DFT results

With r2SCAN+rVV10, we obtain for K2LiIrCl6 (P-3m1) a cohesive energy Ec including the spin-orbit interaction of 3.48 eV per atom.

With r²SCAN, we obtain for CuMg2WO6 (P21/c) a cohesive energy Ec including the spin-orbit interaction of 5.44 eV per atom.